{"formula": "near-interface O vacancy with 2 N substituted for 2 O beside it, for amorphous Al2O3 on amorphous InGa3Zn2O8", "case": "0.7 Å into the amorphous Al2O3 from interface 1", "xc": "HSE06", "remark": "one site in one model; a metastable level; the glass itself may hold the carrier; includes a wider rearrangement of the stack; this method missed its lab check", "(+2/+1) charge transition level above the a-InGa3Zn2O8 VBM [eV]": 2.36, "(+1/0) charge transition level above the a-InGa3Zn2O8 VBM [eV]": 2.00}